Within r²SCAN+rVV10, a t-HfO2 (100) slab in vacuum (P42/nmc, 8 cation layers) (1 adsorbed NH3 per face per 37 Å² surface unit cell, indices based on a 3.6 × 3.6 × 5.2 Å unit cell) (remark: not checked against measurements) is found to have an energy of the crystal that it was cut from relative to the bulk monoclinic (P21/c) phase of 127.8 meV per cation.

a free-standing (001) film of 6 cation layers cut from tetragonal (P42/nmc) ZrO2 (indexed on a 3.6 × 3.6 × 5.2 Å cell, with 1 HCl taken up on each face per 26 Å² cell) was studied in HSE06 on r²SCAN+rVV10 geometries (remark: not checked against measurements), where its energy of the crystal that it was cut from relative to the bulk monoclinic (P21/c) phase equals 95.3 meV per cation.

Within r²SCAN on r²SCAN+rVV10 geometries, a t-Hf0.5Zr0.5O2 (110) slab in vacuum (P42/nmc, 4 cation layers) (bare surfaces, symmetry constraints applied, alternating planes of hafnium and zirconium, indices for lattice parameters 3.6, 3.6 and 5.2 Å) (remark: not checked against measurements) is found to have an energy of the crystal that it was cut from relative to the bulk monoclinic (P21/c) phase of 114.1 meV per cation.